Simulation summary

crystal; symmetry; case; theory; surface energy [J/m2]
NbVC; P3m1; (11-20) surface, 6.0 Å film; PET-OMat-S (machine-learned potential); 2.9